Formula  Symmetry  Case  Theory  Remark  Result
B2S2Te  I41md  -  PET-MAD-S 1.6 (machine-learned potential)  -  ΔHf -0.25 eV/atom
TlSbPBr  R3m  +1.6% biaxial strain in the (0001) plane, other dimensions held  PBE  -  DOS within ~0.2 eV of EF 0.105 states/eV per atom
Pb3Si5C4Ge4  Pm  -  r²SCAN  -  computed energy gap 0.00 eV
GaInSc2O6  P-6m2  at 3 GPa  PBEsol  -  a-axis length 3.387 Å; lattice parameter c 11.78 Å; D_calc 5.258 g/cm^3; mean nearest-neighbour distance 2.017 Å; shortest O–X distance (X in the first shell) 1.900 Å; first-shell O bond distance (max.) 2.170 Å
NiPd4Mn3Ge2  R-3m  -  PBE  -  ΔHf -0.23 eV/atom
Tl3SbS3  R3m  uniaxial strain ∥ [11-20]: +2.25%, transverse dimensions constant  PBEsol  doubtful  total (electronic + ionic) dielectric constant 24.5
ordered AlAs0.6Sb0.4  R3m  -  PBE  -  hole eff. mass (directional harmonic avg.) 0.204 mₑ
Ti2SrBaO6  Fm-3m  -  PET-OMAD-S+D3(BJ) (machine-learned potential)  without LO-TO splitting  highest optical phonon frequency at Γ 800 cm⁻¹